Ga2PdSr (Cmcm), (010) surface; r²SCAN; surface energy per unit area: 0.74 J m-2
BaAl2Si2 (Pnma), (101) surface; r²SCAN; surface energy per unit area: 0.86 J m-2